First-principles data

Crystal & Symmetry & Method & First-shell ⟨d⟩ at the Ti site [Å] \\
\hline
Ti$_{3}$Se$_{2}$O$_{4}$ & C2 & DFT (PBE) & 1.811 \\